Formula & Symmetry & Theory & Remark & Calculated smallest direct gap [eV] \\
\hline
TcCs3O4 & I-42m & DFT (LDA) & - & 1.044 \\
RhAsS & Pmn2_1 & BEEF-vdW & doubtful: the gap is so narrow that the bands may be crossed or inverted & 1.047 \\